Task: estimate the MN12-SX result for Fe2Al9 (space group P21/c).
Answer: calculated energy gap 0.00 eV

Experiment gives CdSiP2 (chalcopyrite, I-42d) a band gap of 2.2 eV (0 K).
Task: estimate the HSE06 result for CdSiP2 (space group P-4m2).
Answer: calculated energy gap 1.21 eV